Simulation summary

Compound	Symmetry	Case	Theory	Remark	Result
Pt₃AuGa₄	No. 123	-	PBEsol	-	density of states within about 0.2 eV of the Fermi level 0.319 states/eV per atom
ZrCo₇	No. 225	on the lattice of ZrIr7	r2SCAN	-	density of states within about 0.2 eV of the Fermi level 0.449 states/eV per atom; spin polarisation near the Fermi level 22.69 %; shear modulus (Hill average) 35.89 GPa; Young's modulus (Hill average) 88.12 GPa; elastic constant C11 80.87 GPa; elastic constant C12 40.47 GPa
Au4B	R-3m	-	PBEsol	-	density of states within about 0.2 eV of the Fermi level 0.334 states/eV per atom
CuAg	Pmma	-	r2SCAN	-	density of states within about 0.2 eV of the Fermi level 0.319 states/eV per atom
Hf3Te2	I4/mmm	+2.4% biaxial strain in the (001) plane	r2SCAN+D3(BJ)	-	density of states within about 0.2 eV of the Fermi level 0.487 states/eV per atom; energy relative to the unstrained cell 19.15 meV/atom; mean in-plane stress, positive in tension 4.863 GPa
Nb₇Ti	No. 139	-	LDA (VWN)	-	density of states within about 0.2 eV of the Fermi level 1.641 states/eV per atom
Rb₂VBr₅	No. 107	-1.6% uniaxial strain along [001]	r2SCAN	doubtful: the average over energy may be far from the value at the Fermi level itself, and can even change the other way	density of states within about 0.2 eV of the Fermi level 0.697 states/eV per atom
V₂GaC	No. 194	+0.5% uniaxial strain along [1-100]	r2SCAN	-	density of states within about 0.2 eV of the Fermi level 0.564 states/eV per atom; energy relative to the unstrained cell 0.271 meV/atom; uniaxial stress, positive in tension 1.475 GPa
Co₂AgSi₄	No. 166	-	OFR2	-	density of states within about 0.2 eV of the Fermi level 0.384 states/eV per atom
ZnBi₂	No. 164	+5.4% shear strain between [1-100] and [0001]	r2SCAN	doubtful: the cells may differ in a second way, such as a distortion that only some of them made, so their differences needn't come from the stated change	density of states within about 0.2 eV of the Fermi level 0.357 states/eV per atom
ZrTiCo₂	No. 225	-1.6% biaxial strain in the (111) plane	PBEsol	-	density of states within about 0.2 eV of the Fermi level 1.234 states/eV per atom; mean Fermi velocity 2.971 10⁵ m/s; spin polarisation near the Fermi level -5.41 %; largest spin moment on one atom 0.387 μB; energy relative to the unstrained cell 3.401 meV/atom; mean in-plane stress, positive in tension -1.901 GPa
YNi₂P₂	No. 70	on the lattice of YNi2B2	BEEF-vdW	-	density of states within about 0.2 eV of the Fermi level 0.425 states/eV per atom
TiZr₂C₂	No. 71	+3% biaxial strain in the (001) plane, other dimensions held	LDA	-	density of states within about 0.2 eV of the Fermi level 0.529 states/eV per atom
MgLa₃Ru	No. 221	-	PBEsol	-	density of states within about 0.2 eV of the Fermi level 0.966 states/eV per atom
Al₈Sn	No. 139	-	PBEsol+D3(BJ)	-	density of states within about 0.2 eV of the Fermi level 0.402 states/eV per atom
FeCo2Ni	I-4m2	-	rMS-RPBEl	-	density of states within about 0.2 eV of the Fermi level 0.711 states/eV per atom; mean Fermi velocity 3.882 10⁵ m/s; spin polarisation near the Fermi level -58.94 %; largest spin moment on one atom 2.731 μB
FeRuPtAu₅	No. 25	-	HSE06	-	density of states within about 0.2 eV of the Fermi level 0.317 states/eV per atom; spin polarisation near the Fermi level -33.70 %; largest spin moment on one atom 3.619 μB
Mg₂Cu	No. 164	on the lattice of Al2Cu	PBEsol	-	density of states within about 0.2 eV of the Fermi level 0.321 states/eV per atom
Ir5CuAl4	P4/mmm	-1% biaxial strain in the (001) plane	r2SCAN	-	density of states within about 0.2 eV of the Fermi level 0.241 states/eV per atom; energy relative to the unstrained cell 3.748 meV/atom; mean in-plane stress, positive in tension -4.501 GPa
La₂Ir₃InSi₄	No. 115	at 1.5 GPa	LDA	doubtful	density of states within about 0.2 eV of the Fermi level 0.635 states/eV per atom
Nb₂WMo₄	No. 42	at 2 GPa	MS-PBEl	-	density of states within about 0.2 eV of the Fermi level 0.534 states/eV per atom
CaCu	No. 221	-	LAK	-	density of states within about 0.2 eV of the Fermi level 0.741 states/eV per atom; mean Fermi velocity 6.346 10⁵ m/s
Mg₄Pt₂Ag	No. 166	-2.4% biaxial strain in the (0001) plane	MN12-L	-	density of states within about 0.2 eV of the Fermi level 0.358 states/eV per atom
NiFe₂Se₄	No. 12	-	r2SCAN	doubtful	density of states within about 0.2 eV of the Fermi level 0.591 states/eV per atom; spin polarisation near the Fermi level 14.19 %; largest spin moment on one atom 3.063 μB